Computed values

When an O atom (bonded to 3 Ga and 1 Zn; 2.69 Å from the defect) at an O vacancy (charge 0; the missing O was bonded to 2 Ga and 1 Zn; nearest metals Ga at 1.4 Å, Ga at 1.5 Å, Zn at 2.1 Å, Zn at 3.1 Å and Ga at 3.1 Å) in amorphous Ga-Zn oxide (Ga:Zn = 2:1) is calculated with HSE06 on r2SCAN geometries (remark: such values missed their lab check; a learned potential made the glass), the ¹⁷O quadrupole coupling constant (C_Q) is 3.27 MHz.